DFT results

[HSE06] antimony substituting for a threefold-coordinated silicon atom bonded to three nitrogen atoms close to the interface of SiO2 on Si3N4, 6.8 Å into the amorphous Si3N4 from interface 1 (remark: one site in one model; a metastable level; this method missed its lab check): E(0/-1) − EV, with EV of amorphous Si3N4 = 3.03 eV